Simulation summary

- RhCu2Al7 [P4/mnc]: r2SCAN width of the hyperbolic energy window 0.00 eV, C* value in CIELAB colour space 3, CIELAB lightness 83, a* (redness/greenness) 1, b* (yellowness/blueness) -3, minimum plasma energy over polarizations 2.85 eV
- TaNi4P2 [P42/mnm]: r2SCAN width of the hyperbolic energy window 0.00 eV, C* value in CIELAB colour space 4, CIELAB lightness 74, a* (redness/greenness) 1, b* (yellowness/blueness) 3.7, minimum plasma energy over polarizations 2.72 eV